Simulation summary

Calculations on Rh(MeCp)(chd) adsorbed on Rh(111) precovered with 7.6 CO per nm² (1.57 nm² cell, chd: 1,3-cyclohexadiene) with optB88-vdW//rev-vdW-DF2 (remark: the same calculation in rev-vdW-DF2 missed its lab check on clean surfaces) yield an adsorption energy E_ads (negative = bound) of -2.14 eV and a ΔΔE_ads vs. clean surface (positive = weaker binding) of -0.78 eV.
Calculations on NO adsorbed on silicon-terminated NiSi2(111) after deposition of 15.6 at./nm² of silicon (1.15 nm² cell) with r2SCAN+rVV10//rev-vdW-DF2 (remark: the same calculation in rev-vdW-DF2 missed its lab check on clean surfaces; the surface itself rearranges) yield an adsorption energy E_ads (negative = bound) of -1.56 eV and a ΔΔE_ads vs. clean surface (positive = weaker binding) of -0.14 eV.
With r2SCAN+rVV10//rev-vdW-DF2, we obtain for SiH4 on the (10-15) surface of ruthenium precovered with 5.9 silicon atoms per nm² (1.35 nm² cell) (remark: the same calculation in rev-vdW-DF2 missed its lab check on clean surfaces; it may split as it lands) an adsorption energy E_ads (negative = bound) of -2.25 eV.
With ωB97M-V//r2SCAN+rVV10, we obtain for SiMe3Cl adsorbed on hydroxylated monoclinic ZrO2(-111), with 2.3 terminal OH, 2.3 bridging OH and 2.3 H2O per nm² (coverage 0.75 per nm², intact) (remark: not checked against measurements; at best metastable, as a reacted form is lower in r2SCAN+rVV10) an adsorption energy (negative if bound) of -0.71 eV.
With RPBE-D3//r2SCAN+rVV10, we obtain for ClF3 adsorbed on bare In0.5Ga0.5As(110) (coverage 0.69 per nm², intact) (remark: the same calculation in r2SCAN+rVV10 missed its lab check; partly dissociated, with a bond stretched by over 18%; the alloy is an ordered stand-in; at best metastable, as a reacted form is lower in r2SCAN+rVV10) an adsorption energy (negative if bound) of -1.30 eV.
Calculations on MoCl5 on GaN(0001) with the top Ga atoms 75% OH- and 25% H2O-covered (coverage 0.95 per nm², intact) with HSE06-D3//r2SCAN+rVV10 (remark: not checked against measurements; the slab has an unscreened polarization field; the surface is metastable, as it has a lower form; at best metastable, as a reacted form is lower in r2SCAN+rVV10; a bond of the surface opens) yield an adsorption energy (negative if bound) of -2.06 eV.
Calculations on Si2H6* on CsCl-structured RuSi(110), Ru/Si-terminated, precovered with 12.3 F nm⁻² (0.97 nm² cell) with r2SCAN+rVV10//rev-vdW-DF2 (remark: the same calculation in rev-vdW-DF2 missed its lab check on clean surfaces; the surface itself rearranges; the layer rearranges into a lower form than its reference; an adsorbed state may be short-lived; it may split as it lands; the layer has a lower arrangement that the search missed; may include a further rebuilding of the surface) yield an adsorption energy E_ads (negative = bound) of -0.46 eV.
Calculations on CH3CH2OH* on Ir(111) at an acac precoverage of 3.1 nm⁻² (1.61 nm² cell, acac: acetylacetonate) with RPBE//rev-vdW-DF2 (remark: the same calculation in rev-vdW-DF2 missed its lab check on clean surfaces; the layer has a lower arrangement that the search missed; the search may have missed a lower arrangement of the layer) yield an adsorption energy E_ads (negative = bound) of 1.14 eV.